Calculated properties

Task: estimate the r2SCAN+rVV10 result for an isolated Cu adatom on a pseudomorphic Ag monolayer on W(110) (remark: this method missed its lab check on metal adatoms; the clean slab's structure differs between functionals; the added element's arrangement is assumed).
Answer: E$_b$ of the adatom relative to the free atom (negative = bound) -3.138 eV

Task: estimate the PBEsol on r2SCAN+rVV10 geometries result for a coherent, periodic (001) multilayer of perovskite-phase SrTiO$_3$ and BaTiO$_3$ (2 and 2 cation planes in turn, stress-free, space group Cm, pseudocubic axes a ≤ b) (remark: not checked against measurements).
Answer: average a-axis dynamical effective charge of titanium 6.70 e, avg. Ti Born effective charge (BEC, bb component) 6.70 e, avg. Ti Born effective charge (BEC, cc component) 6.50 e, average a-axis dynamical effective charge of oxygen -3.12 e, avg. O Born effective charge (BEC, bb component) -3.12 e and avg. O Born effective charge (BEC, cc component) -3.06 e

Q: What does a collision-limit estimate on ωB97M-V//PBE0-D3(BJ) give for the gas-phase reaction SiMe3(SiCl3) → SiMe3 + SiCl3 (remark: not checked against measurements)?
A: The upper bound on log10(k∞/s⁻¹) at 200 °C is -19.6, the upper bound on log10(k∞/s⁻¹) at 300 °C is -12.8 and the upper bound on log10(k∞/s⁻¹) at 400 °C is -7.9.

Q: What does LAK on r2SCAN geometries give for an In atom (neighbours O at 2.05, 2.07, 2.23 and 2.52 Å; nearest metal Ga at 2.96 Å; 2.4 Å from the defect) with the most spin in its sphere at an O vacancy holding one H (charge 0; as H on metal; the missing O was bonded to 2 In, 1 Ga and 1 Zn; nearest metals Ga at 1.9 Å, In at 2.4 Å, Zn at 2.5 Å, In at 2.6 Å and In at 3.6 Å) in amorphous 3:2:1 indium-gallium-zinc oxide (remark: not checked against measurements; a learned potential made the glass; it may ionize in a larger cell; the isotropic part lacks core polarization; this form is never the stable one in HSE06)?
A: The ¹¹⁵In isotropic hyperfine coupling constant is 5305 MHz, the smallest-magnitude principal value of the ¹¹⁵In hyperfine tensor is 5196 MHz, the ¹¹⁵In hyperfine coupling tensor principal component (intermediate in magnitude) is 5200 MHz and the largest-magnitude eigenvalue of the In-115 hyperfine matrix is 5519 MHz.

Q: What does HISS give for self-trapped holes (a peroxide at charge +2) in amorphous In-Ga-Zn oxide (In:Ga:Zn = 3:1:1) (mean over sites at the top of the valence band) (remark: a learned potential made the glass; not checked against measurements, and a related check on crystals missed)?
A: The charge-state transition level (+2/0) under the CBM is 1.83 eV and the charge-state transition level (+2/0) referenced to the VBM is 1.29 eV.

Task: estimate the rev-vdW-DF2//r2SCAN+rVV10 result for the reaction SiH3CH3(g) → SiH2CH3* + H* (dissociative adsorption) at two top atoms that surface each other across a trough (bare Si and bare Si) on H/Si(110) surface, H-covered everywhere but the reaction site (surface cell area 1.25 nm²) (remark: r2SCAN+rVV10 missed its lab check on barriers).
Answer: activation barrier relative to the adsorbed state 0.04 eV, TS energy vs. separated reactants -0.37 eV, reverse activation barrier E$_a$(rev) 2.02 eV and energetic span of the reaction path (largest rise from any state to a later one) 0.04 eV

Q: What does HSE06 on r2SCAN geometries give for an O atom (bonded to 3 In and 1 Zn; 2.99 Å from the defect) at interstitial H (charge +1; as a hydroxyl; nearest metals Zn at 2.5 Å, In at 2.5 Å, Ga at 2.6 Å, Zn at 2.7 Å and Zn at 3.0 Å) in amorphous 5:1:6 indium-gallium-zinc oxide (remark: such values missed their lab check; a learned potential made the glass; includes a lasting rearrangement of the glass)?
A: The ¹⁷O quadrupolar coupling constant C_Q is -2.38 MHz.

Task: estimate the rev-vdW-DF2 result for Si in place of one Mo atom 3.0 Å below the Mo(100) surface.
Answer: perpendicular height of silicon measured from the outermost atoms of the clean surface -3.09 Å, Si displacement from the ideal lattice site 0.06 Å, shortest Si–Mo distance 2.69 Å, atoms-in-molecules (AIM) charge of silicon -0.37 e and maximum atomic displacement d$_{max}$ in the host 0.20 Å